First-principles data

We ran GGA-PBE on AlGaAs2 [P4/mmm] (remark: doubtful: it includes the strain energy of another functional's geometry) and found that its mixing energy relative to AlAs and GaAs in the Fm-3m structure is 5.073 meV/atom.